DFT results

r²SCAN gives Sr2AlVO6 (Fm-3m) a magnetic moment of 0.00 μ_B/atom.
r2SCAN+rVV10 predicts that Rb2LiVO4 (Cc) has a magnetic moment of 0.00 μ_B/atom.
HSE06+D3 gives NaCaBi (Pnma) a magnetic moment of 0.00 μ_B/atom.
r²SCAN predicts that Sc3BeAl3Ge2 (P-62m) has a magnetic moment of 0.00 μ_B/atom.
r2SCAN+rVV10 predicts that CsHgSbSe3 (Cc) has a magnetic moment of 0.00 μ_B/atom.
GGA-PBE predicts that PdPt3 (Pm-3n) has a magnetic moment of 0.00 μ_B/atom.
r²SCAN predicts that Ga2O3 (P1) has a magnetic moment of 0.00 μ_B/atom.
r²SCAN predicts that wurtzite BP has a magnetic moment of 0.00 μ_B/atom.
r²SCAN gives Ba2CuAsF2 (R3m) a magnetic moment of 0.00 μ_B/atom.
r2SCAN+rVV10 predicts that Li2CeBr2Cl4 (C2/m) has a magnetic moment of 0.00 μ_B/atom.
r2SCAN+D4 gives cubic GeTe (Fm-3m) a magnetic moment of 0.00 μ_B/atom.
r²SCAN predicts that Y4Pt3Si (Pmc21) has a magnetic moment of 0.00 μ_B/atom.